Simulation summary

Within r2SCAN+rVV10, the reaction O-AlMeCl* + H2O → O-AlCl(OH)* + CH4 (co-reactant's ligand exchange; following O-H* + AlMe2Cl → O-AlMeCl* + CH4; the grafted Al is bonded to one O and one OH of the surface) on hydroxylated (-111) surface of monoclinic HfO$_{2}$, bearing 2.3 terminal and 2.3 bridging OH groups per square nanometre (1.31 nm² cell) is found to have a length of the new Al-O bond in the product of 1.69 Å.
Within r2SCAN+rVV10, the reaction AlMe2(OiPr) → AlMe(OiPr)* + Me* (dissociative adsorption) on unfunctionalized a-InGaZnO$_{4}$ (1.16 nm² cell) (remark: one patch of a glass that a learned potential made) is found to have a length of the new Al-O bond in the product of 1.69 Å and a length of the new C-Zn bond in the product of 2.00 Å.